DFT results

We ran HSE06 on CsY3O5 in Pnma and found that its formation energy is -3.25 eV/atom.